Computed values

crystal & method & reactant C-Br distance to the leaving group [Å] & sum of Wiberg-Mayer bond orders to the leaving ligand & relaxed force constant of the dissociating bond [N/m] & Bader charge of the leaving ligand in the reactant [e] & D_e to unrelaxed fragments [kJ/mol] \\
\hline
the gas-phase reaction CBr → C + Br & PBE0-D3(BJ) & 1.812 & 1.68 & 338 & 0.01 & 361 \\